DFT results

solid-phase SbI3, molecular crystal, SG R-3, 2 f.u./primitive cell
functional: rev-vdW-DF2
remark: the crystal's bond lengths may be wrong, to judge by measurements
mean r(Sb–I): 3.030 angstrom
shortest I···Sb contact between neighbouring molecules: 3.07 angstrom
min. intermol. Sb-Sb dist.: 4.31 angstrom
min. intermol. I-I dist.: 4.17 angstrom